1. Bi₆Cu₂SiGeSe₁₄ in No. 143: r2SCAN energy relative to the composition-weighted average of Bi₃CuSiSe₇ and Bi₃CuGeSe₇ in their P63 forms 0.214 meV per atom